First-principles data

## W(110) with a (2×1) overlayer of 0.5 ML O in threefold hollow sites, reaction MoO2Cl2 → MoOCl2* + O*, simulation cell cross-section 1.13 nm²
r2SCAN+rVV10 results
remark: this method missed its lab check on barriers; a bond of the adsorbed molecule is much longer than in the gas; a higher saddle may lie on the way; a structure isn't fully relaxed; the path was followed in a higher electronic state
activation barrier from the adsorbed state: 0.26 eV

## amorphous HfO2 with 6.7 OH per nm², reaction [C4H7O2]* + Hf(NMe2)4 → NMe2* + [C4H7O2]Hf(NMe2)3* (Hf(NMe2)4 = tetrakis(dimethylamido)hafnium) at a full inhibitor layer of butanoic acid (bound by nPrCOOH + OH* → C4H7O2* + H2O; 5.0 per nm²), 1.19 nm² cell
rev-vdW-DF2//r2SCAN+rVV10 results
remark: not checked against measurements; from a constrained structure, not a true saddle; one patch of a glass that a learned potential made
transition-state energy relative to the separated reactants: 2.85 eV
activation barrier from the adsorbed state: 3.48 eV

## clean TiN(100) surface, reaction [C3H4F3S]* + MoCl5 → Cl* + [C3H4F3S]MoCl4 at a full inhibitor layer of CF3C2H4SH (bound by CF3C2H4SH → C3H4SF3* + ½ H2; 5.6 per nm²), 1.78 nm² slab cell, gas phase at 10 Pa
transition-state theory on optB88-vdW//r2SCAN+rVV10 results
remark: not checked against measurements; from a constrained structure, not a true saddle; the top may be a constrained point on the way into the layer; with estimated vibrations
E_a(from adsorbed state, 400 °C) in the Arrhenius rate law: 3.99 eV
decadic logarithm of the rate coefficient in s⁻¹ for reaction out of the adsorbed state at 400 °C: -19.1
log10 of the reactive uptake coefficient at 400 °C: -33.5

## a-SiO2 in the dried state (surface concentration of free OH: 1.4/nm²) with Si sites that are strained and exposed, reaction [C2H6N]* + Ru(EtCp)2 → EtCp* + [C2H6N]Ru(EtCp) (Ru(EtCp)2 = bis(ethylcyclopentadienyl)ruthenium) at a full inhibitor layer of (dimethylamino)trimethylsilane (bound by SiMe3(NMe2) → SiC3H9* + C2H6N*; 0.7 per nm²), 1.45 nm² slab cell, gas phase at 10 Pa
transition-state theory on rev-vdW-DF2//r2SCAN+rVV10 results
remark: not checked against measurements; a higher saddle may lie on the way; from a constrained structure, not a true saddle; one patch of a glass that a learned potential made; the slab has a lower form; with estimated vibrations
log10 of the net turnover frequency in s⁻¹ at 150 °C, neglecting competing reactions: -44.2
log10 of the net turnover frequency in s⁻¹ at 250 °C, neglecting competing reactions: -36.4
log10 of the net turnover frequency in s⁻¹ at 350 °C, neglecting competing reactions: -31.0

## bare Ru(0001), reaction [C6H8]H* + RuO4 → [C6H8]ORuO2(OH)* at a full inhibitor layer of 1-hexyne (bound by BuCCH → C6H9* + ½ H2; 6.3 per nm²), 1.57 nm² cell, gas at 10 Pa
transition-state theory on r2SCAN+rVV10 results
remark: not checked against measurements; an unconfirmed saddle; the adsorbed precursor is ionized, so this holds only at about one per cell; with estimated vibrations
log10 of the net turnover frequency in s⁻¹ at 150 °C, neglecting competing reactions: -6.0
log10 of the net turnover frequency in s⁻¹ at 250 °C, neglecting competing reactions: -4.9
log10 of the net turnover frequency in s⁻¹ at 350 °C, neglecting competing reactions: -4.2